Calculated properties

DFT-HSE06 predicts that the Nb–Al complex (Nb_Hf–Al_Hf) in monoclinic HfO2 [P21/c] (charge -1, spin 1/2, about C1 symmetry, nucleus: O with 1 Al at 2.10 Å, 2 Hf at 2.15 to 2.35 Å and 1 Nb at 2.24 Å, 2.24 Å from the atom with the most spin) (remark: the sign means little, as η is near 1) has a nuclear quadrupole coupling constant of ¹⁷O of 1.55 MHz and a nuclear quadrupole coupling asymmetry η of 0.99.